In7AlSb7As (Pm) by DFT (r2SCAN) -> mass per unit volume 5.430 g cm⁻³, mean nearest-neighbour distance 2.750 Å, cell parameter a 7.895 Å, b lattice parameter 4.573 Å, c-axis length 15.13 Å, β angle of the conventional unit cell 100.1 °
SrCu$_{2}$P$_{2}$O$_{6}$ (I4/mcm, #140) by DFT-PBE -> mass per unit volume 3.749 g cm⁻³, mean nearest-neighbour distance 1.753 Å, cell parameter a 9.884 Å, c-axis length 6.759 Å, average nearest-neighbor distance at the 3-coordinate P site 1.562 Å
Ag2CuAl (P2/m) by DFT (r2SCAN) -> mass per unit volume 8.372 g cm⁻³, mean nearest-neighbour distance 2.625 Å
YInN$_{2}$ (P2$_{1}$/m, #11) by DFT-PBEsol -> mass per unit volume 7.131 g cm⁻³, mean nearest-neighbour distance 2.326 Å, cell parameter a 6.662 Å, b lattice parameter 4.798 Å, c-axis length 7.519 Å, β angle of the conventional unit cell 116.1 °
Ag2H2OSe (Pm) by DFT-PBEsol -> mass per unit volume 5.940 g cm⁻³, mean nearest-neighbour distance 1.566 Å, cell parameter a 4.204 Å, b lattice parameter 4.206 Å, c-axis length 5.007 Å, β angle of the conventional unit cell 99.05 °
HfSiO$_{4}$ (P2, #3) by DFT (r2SCAN) -> mass per unit volume 4.064 g cm⁻³, mean nearest-neighbour distance 1.702 Å, cell parameter a 5.695 Å, b lattice parameter 6.156 Å, c-axis length 9.469 Å, β angle of the conventional unit cell 92.05 ° [expt.: HfSiO4 (tetragonal, I41/amd): density 7 g/cm³ (298 K)]
AlGe$_{2}$TaO$_{6}$ (P4/mmm, #123) by DFT-PBEsol -> mass per unit volume 6.530 g cm⁻³, mean nearest-neighbour distance 2.011 Å, cell parameter a 3.861 Å, c-axis length 7.661 Å, average nearest-neighbor distance at the 6-coordinate Al site 1.902 Å
IrCu2 (I4/mmm) by DFT-PBEsol -> mass per unit volume 14.22 g cm⁻³, mean nearest-neighbour distance 2.557 Å, cell parameter a 2.622 Å, c-axis length 10.85 Å, average nearest-neighbor distance at the 12-coordinate Ir site 2.622 Å
TiTaCSi (R3m) by DFT (r2SCAN) -> mass per unit volume 8.250 g cm⁻³, mean nearest-neighbour distance 2.286 Å, cell parameter a 3.070 Å, c-axis length 19.89 Å, average nearest-neighbor distance at the 3-coordinate Ta site 2.179 Å
InGaSe2 (R3m) by PBE+D3(BJ) -> mass per unit volume 5.317 g cm⁻³, mean nearest-neighbour distance 2.572 Å, cell parameter a 3.897 Å, c-axis length 24.40 Å, average nearest-neighbor distance at the 3-coordinate Se site 2.574 Å
Pb$_{2}$MgMoO$_{6}$ (C2/m, #12) by DFT-PBE -> mass per unit volume 8.090 g cm⁻³, mean nearest-neighbour distance 2.086 Å, cell parameter a 9.773 Å, b lattice parameter 5.676 Å, c-axis length 5.729 Å, β angle of the conventional unit cell 125.5 °
TiSiN$_{2}$O (Cc, #9) by DFT-PBEsol -> mass per unit volume 2.823 g cm⁻³, mean nearest-neighbour distance 1.711 Å, cell parameter a 9.552 Å, b lattice parameter 5.807 Å, c-axis length 5.089 Å, β angle of the conventional unit cell 90.11 °
Pb$_{6}$Hg$_{2}$S$_{3}$Se$_{5}$ (Pm, #6) by DFT (r2SCAN) -> mass per unit volume 7.781 g cm⁻³, mean nearest-neighbour distance 2.737 Å, cell parameter a 7.559 Å, b lattice parameter 4.356 Å, c-axis length 14.22 Å, β angle of the conventional unit cell 103.3 °
La$_{3}$ScO$_{6}$ (P3m1, #156) by DFT-PBE -> mass per unit volume 6.036 g cm⁻³, mean nearest-neighbour distance 2.314 Å, cell parameter a 3.843 Å, c-axis length 12.00 Å, average nearest-neighbor distance at the 4-coordinate Sc site 2.182 Å
VMoC$_{2}$ (P4/mmm, #123) by DFT-PBE -> mass per unit volume 7.262 g cm⁻³, mean nearest-neighbour distance 2.134 Å, cell parameter a 3.026 Å, c-axis length 4.269 Å, average nearest-neighbor distance at the 6-coordinate V site 2.138 Å
YAg$_{4}$In (F$\bar{4}$3m, #216), (001)-plane biaxial strain: -1.5% by DFT (LDA) -> mass per unit volume 9.506 g cm⁻³, mean nearest-neighbour distance 2.817 Å, shortest Ag–X distance (X in the first shell) 2.656 Å, longest Ag–X distance (X = first-shell neighbor) 2.717 Å, strain perpendicular to the (001) plane 1.709 %